Calculated properties

4H-silicon carbide, O(i)–Si(C) complex, polytype 4H, defect charge -2, C position with 4-fold Si coordination at 1.88-1.90 Å / r2SCAN meta-GGA (remark: such values missed their lab check; the frozen core may make Si's shifts 10 to 20% too large) / initial-state shift in Si 2p core-electron binding energy (ΔCEBE) from its perfect-crystal value, for a single atom 1.1 Å from the defect center -3.66 eV / initial-state shift in Si 2p core-electron binding energy (ΔCEBE) from its perfect-crystal value, for a single atom 1.7 Å from the defect center -1.47 eV / average change in silicon 2p binding energy from its perfect-crystal value for 2 atoms 2.2 Å from the defect center (initial-state approximation) -1.38 eV / average change in silicon 2p binding energy from its perfect-crystal value for 2 atoms 2.5 Å from the defect center (initial-state approximation) -0.85 eV / initial-state shift in Si 2p core-electron binding energy (ΔCEBE) from its perfect-crystal value, for a single atom 3.0 Å from the defect center -0.63 eV / initial-state shift in Si 2p core-electron binding energy (ΔCEBE) from its perfect-crystal value, for a single atom 3.2 Å from the defect center -1.47 eV
c-silicon, Te(Si)–Bi(Si) complex, in the q = +1 charge state / r2SCAN meta-GGA (remark: such values missed their lab check; one k-point can split like atoms by about 0.3 eV; the frozen core may make Si's shifts 10 to 20% too large) / average change in silicon 2p binding energy from its perfect-crystal value for 3 atoms 2.8 Å from the defect center (initial-state approximation) 0.85 eV / initial-state shift in Si 2p core-electron binding energy (ΔCEBE) from its perfect-crystal value, for a single atom 3.7 Å from the defect center 0.28 eV / average change in silicon 2p binding energy from its perfect-crystal value for 2 atoms 3.8 Å from the defect center (initial-state approximation) 0.26 eV / average change in silicon 2p binding energy from its perfect-crystal value for 5 atoms 3.9 Å from the defect center (initial-state approximation) 0.40 eV / average change in silicon 2p binding energy from its perfect-crystal value for 3 atoms 4.3 Å from the defect center (initial-state approximation) 0.33 eV / average change in silicon 2p binding energy from its perfect-crystal value for 2 atoms 4.4 Å from the defect center (initial-state approximation) 0.26 eV
beta-Si3N4 in P63/m, C on Si's site next to Ti on Si's site, charge 0 / r2SCAN meta-GGA (remark: such values missed their lab check) / average change in silicon 2p binding energy from its perfect-crystal value for 2 atoms 3.2 Å from the defect center (initial-state approximation) 0.10 eV / initial-state shift in N 1s core-electron binding energy (ΔCEBE) from its perfect-crystal value, for a single atom 3.3 Å from the defect center 0.54 eV / initial-state shift in Si 2p core-electron binding energy (ΔCEBE) from its perfect-crystal value, for a single atom 3.4 Å from the defect center -0.17 eV / average change in silicon 2p binding energy from its perfect-crystal value for 2 atoms 4.1 Å from the defect center (initial-state approximation) 0.05 eV